Calculated properties

ordered Na₀.₅Li₂.₅Sb (space group P3m1); LDA; me*: 0.29 m₀
InAlO₃ (space group Imma), N_O (3-fold site), 16.7% N; HSE06@PBE; computed widest band gap in the vicinity of the Fermi level: 2.184 eV; computed energy gap between occupied and unoccupied states: 2.184 eV; total magnetization of the cell: 1 μ_B; largest on-site spin moment: 0.285 μ_B
RbMg₄ScAs₄ (space group P2/m), neutral Scᵢ, 30-atom cell; HSEsol (remark: doubtful); total magnetization of the cell: 0.500 μ_B; largest on-site spin moment: 0.123 μ_B
ordered SnS₁.₅Te₀.₅ (space group R-3m); PBE (remark: doubtful: the gap is so narrow that the bands may be crossed or inverted); computed energy gap: 0.1 eV